{"compound": "Pd_6 on bare Si(100)-p(2×2) featuring buckled surface dimers, no passivation", "system": "most stable isomer lying flat on the surface", "method": "r2SCAN+rVV10", "remark": "an atom lies within the surface; the flat form isn't level", "shortest Pd-Pd bond length in the cluster [Å]": 2.72, "shortest distance to a surface Si atom [Å]": 2.34, "net Bader charge of the cluster [e]": -2.61, "net Hirshfeld spin moment of the cluster [Bohr magnetons]": 0.0, "E_adh (vs. isolated cluster at its as-adsorbed geometry, positive if bound) [eV]": 18.13}
{"compound": "Pd_4 cluster on the clean NiAl(110) surface", "system": "most stable structure that is 3D or stands on the surface", "method": "r2SCAN+rVV10", "shortest Pd-Pd bond length in the cluster [Å]": 2.60, "shortest distance to a surface Al atom [Å]": 2.40, "net Bader charge of the cluster [e]": -2.36, "net Hirshfeld spin moment of the cluster [Bohr magnetons]": 0.0, "E_adh (vs. isolated cluster at its as-adsorbed geometry, positive if bound) [eV]": 8.59}
{"compound": "Pd_3 cluster on the clean RuO2(110) surface", "system": "most stable isomer lying flat on the surface", "method": "PBEsol", "remark": "the slab's magnetism may be an artefact", "shortest Pd-Pd bond length in the cluster [Å]": 2.57, "shortest distance to a surface O atom [Å]": 2.01, "net Bader charge of the cluster [e]": 0.71, "net Hirshfeld spin moment of the cluster [Bohr magnetons]": 0.3, "E_adh (vs. isolated cluster at its as-adsorbed geometry, positive if bound) [eV]": 5.12}
{"compound": "Pd_6 on hydroxylated m-HfO2(-111) (2.3 terminal and 2.3 bridging OH groups per nm²)", "system": "most stable structure that is 3D or stands on the surface", "method": "r2SCAN+rVV10", "shortest Pd-Pd bond length in the cluster [Å]": 2.52, "shortest distance to a surface O atom [Å]": 2.06, "net Bader charge of the cluster [e]": -0.05, "net Hirshfeld spin moment of the cluster [Bohr magnetons]": 1.9, "E_adh (vs. isolated cluster at its as-adsorbed geometry, positive if bound) [eV]": 5.93}